compound, symmetry, system, method, result
NaAu(IO3)4, No. 1, 197Au Mössbauer spectroscopy, r²SCAN, quadrupolar splitting for Au 1.52 mm/s; Vzz at the Au nucleus 14.1 ×10²¹ V/m²; electric field gradient asymmetry η at the gold nucleus 0.29
Sc2InIrO8, No. 65, 193Ir Mössbauer spectroscopy, r²SCAN, quadrupolar splitting for Ir -2.42 mm/s; Vzz at the Ir nucleus -15.7 ×10²¹ V/m²; electric field gradient asymmetry η at the iridium nucleus 0.14
Ba3LaIrO6, No. 167, 193Ir Mössbauer spectroscopy, r²SCAN, quadrupolar splitting for Ir 0.84 mm/s; Vzz at the Ir nucleus 5.46 ×10²¹ V/m²; electric field gradient asymmetry η at the iridium nucleus 0.00
Ca2Rh3IrAs4, No. 115, 193Ir Mössbauer spectroscopy, r²SCAN, quadrupolar splitting for Ir -0.48 mm/s; Vzz at the Ir nucleus -3.14 ×10²¹ V/m²; electric field gradient asymmetry η at the iridium nucleus 0.00
Ni2AuAl2, No. 127, 197Au Mössbauer spectroscopy, r²SCAN, quadrupolar splitting for Au 0.91 mm/s; Vzz at the Au nucleus 8.55 ×10²¹ V/m²; electric field gradient asymmetry η at the gold nucleus 0.00
Mg8PtAu2, No. 12, 197Au Mössbauer spectroscopy, r²SCAN, quadrupolar splitting for Au 1.05 mm/s; Vzz at the Au nucleus 8.97 ×10²¹ V/m²; electric field gradient asymmetry η at the gold nucleus 0.83
NaIrF6, C2/m, 193Ir Mössbauer spectrum, r²SCAN, quadrupolar splitting for Ir 7.17 mm/s; Vzz at the Ir nucleus 46.4 ×10²¹ V/m²; electric field gradient asymmetry η at the iridium nucleus 0.04
KAuS2, P4/mbm, 197Au Mössbauer spectrum, r²SCAN+rVV10, quadrupolar splitting for Au 2.54 mm/s; Vzz at the Au nucleus 23.2 ×10²¹ V/m²; electric field gradient asymmetry η at the gold nucleus 0.45
Ba2Au2Bi3, No. 12, 197Au Mössbauer spectroscopy, r²SCAN+rVV10, quadrupolar splitting for Au 0.60 mm/s; Vzz at the Au nucleus 5.64 ×10²¹ V/m²; electric field gradient asymmetry η at the gold nucleus 0.09
HfTaMn2Ir2Al2, No. 115, 193Ir Mössbauer spectroscopy, r²SCAN, quadrupolar splitting for Ir 0.21 mm/s; Vzz at the Ir nucleus 1.31 ×10²¹ V/m²; electric field gradient asymmetry η at the iridium nucleus 0.56
Y3MgRhIr2Sn2, No. 38, 193Ir Mössbauer spectroscopy, r²SCAN, quadrupolar splitting for Ir 5.12 mm/s; Vzz at the Ir nucleus 30.0 ×10²¹ V/m²; electric field gradient asymmetry η at the iridium nucleus 0.82
Mg2IrPt, No. 123, 193Ir Mössbauer spectroscopy, r²SCAN, quadrupolar splitting for Ir -0.17 mm/s